Calculated properties

With r2SCAN, we obtain for an In atom (neighbours O at 2.11, 2.11, 2.18, 2.24, 2.25 and 2.32 Å; nearest metal Zn at 2.93 Å; 4.83 Å from the defect) at an O vacancy (charge +1; the missing O was bonded to 1 Ga and 2 Zn; nearest metals Ga at 1.7 Å, Zn at 2.1 Å, Zn at 2.4 Å, Ga at 3.2 Å and Ga at 3.4 Å) in amorphous InGaZnO4 (remark: a learned potential made the glass; it may ionize in a larger cell; this form is never the stable one in HSE06) a s-orbital spin population in the atom's PAW sphere of 0.009 electrons, a p-projected spin density integrated over the atomic PAW sphere of 0.004 electrons and a d-orbital spin population in the atom's PAW sphere of 0.001 electrons.